Calculations on lyonsite-type Li2Mo3O12Zn2 with r2SCAN+U yield a shear modulus G of 32 GPa and an elastic modulus (E) of 82 GPa.